First-principles data

[r²SCAN+rVV10] clean Si(001)-2×1, band of the bend of SiH bonded to two Cl and Ge (the higher in wavenumber of 2 such; one mode per cell) at the reacting site after the step SiH2Cl2(g) → SiHCl2* + H* (at the two atoms of one dimer (bare Si and bare Ge)), 2.4 nm² cell (remark: the product may have lower forms): vibrational frequency in the harmonic approximation = 781 cm^-1